DFT results

Formula & Symmetry & Theory & Result \\
\hline
ordered Ta$_{0.5}$Nb$_{0.5}$P & No. 174 & GGA-PBE & DOS within ~0.4 eV of E$_{F}$ 0.391 states/eV per atom \\
β-tin nitride & No. 176 & r2SCAN meta-GGA & lowest zone-center optical phonon frequency (negative if imaginary) 61.94 cm-1 \\